| compound | space group | system | experiment | theory | remark | calculated band gap [eV] |
|---|---|---|---|---|---|---|
| CCl₄ | Cmc2₁ | - | - | rev-vdW-DF2 | - | 4.07 |
| C₈H₈N₄O₂ | P2₁/c | at 1.5 GPa | - | HSE06+D3 | - | 5.57 |
| CdCu₂GeSe₂Te₂ | Fmm2 | - | - | HSE06 | - | 0.59 |
| Al₅Ni₄Co | P3m1 | -3.6% biaxial strain in the (0001) plane | - | HSE06 | - | 0.00 |
| Ta5Au7 | C2/m | - | - | PBEsol | - | 0.00 |
| Hg₄PbS₂Se₃ | Imm2 | - | - | HSE06 | - | 0.66 |
| BiLaZn₂O₆ | R3̄ | +3.6% shear strain between [11-20] and [1-100] | - | GW (G₀W₀@r2SCAN) | - | 3.65 |
| NpAsS | P4/nmm | +1.5% biaxial strain in the (001) plane | - | HISS | - | 0.00 |
| Pt₂Sn₃Te₁₀ | P3̄m1 | - | - | BEEF-vdW | - | 0.00 |
| Cr₄SiN₃ | P6₃/mmc | - | - | PBEsol | not the ground state; doubtful | 0.00 |
| Co₆NiGe | P6̄m2 | +1.5% biaxial strain in the (0001) plane | - | LDA | - | 0.00 |
| SnIn₂SrO₆ | R3̄ | +0.5% biaxial strain in the (0001) plane | - | r2SCAN | - | 2.85 |
| NiRb₂BrCl₂I | Amm2 | on the lattice of Rb2PdBrCl2I | - | HSE06 | - | 2.67 |
| ZnSn₄SeTe₄ | R3m | on the lattice of Pb4ZnSeTe4 | - | HSEsol | doubtful: a control may not isolate what it is meant to, or may not be quite as described | 0.42 |
| C₁₃H₁₁Br₂N₂Sb | Cm | +1.6% biaxial strain in the (001) plane | - | PBEsol | - | 1.96 |
| MgCaRb₂Sb₂ | I4mm | - | - | HSE06 | - | 1.85 |
| ZrTiSe2H2Br2 | R3m | -2.25% biaxial strain in the (0001) plane | - | GW (G₀W₀@r2SCAN) | - | 2.39 |
| Pt₇Y | Fm3̄m | on the lattice of ScPt7 | - | MN12-SX | - | 0.00 |
| Ag₃Sr | P6₃/mmc | - | - | SOGGA | - | 0.00 |
| AgPt₆Zr | P4/mmm | -2.4% biaxial strain in the (001) plane | - | HSE06 | - | 0.00 |
| TiCa₄Ba₂O₈ | I4/mmm | on the lattice of Ba2Sr4TiO8 | - | WC | - | 2.63 |
| FeCuBr₂I₂ | C2 | - | - | HISS | - | 2.33 |
| C₃₄H₄₂N₆NiS₄ | P1̄ | - | - | DD-r2SCANH | - | 2.32 |
| ZrHfBa₂F₁₂ | C222 | +1.5% biaxial strain in the (100) plane, other dimensions held | - | M08-SO | - | 12.22 |
| h-BN | - | -3% biaxial strain in the (0001) plane | unstrained BN (h-BN, P63/mmc): band gap 6.1 eV | r2SCAN+rVV10 | - | 4.36 |
| Hf2TiSiO8 | P2/m | - | - | r2SCAN | - | 2.52 |
| AlAgMgSe₃ | Cm | -3% uniaxial strain along [010], other dimensions held | - | evGW0@r2SCAN | - | 2.37 |
| MgMoIr2 | P4/mmm | - | - | PBEsol+DMFT | - | 0.00 |
| Pt₃Mg₂Si | R3̄m | on the lattice of Mg2Ni3Si | - | SCAN | - | 0.00 |
| Ir₆WTa | P6̄m2 | +2% biaxial strain in the (0001) plane | - | HSE06 | - | 0.00 |
| BaSr2Hg4 | Immm | - | - | LAK | - | 0.00 |
| Tl₄Sc₂InLuSe₈ | C2/m | at 2 GPa | - | PBEsol | - | 0.00 |